Calculated properties

NiCoAs2S2 (P21); r²SCAN; bulk modulus 123 GPa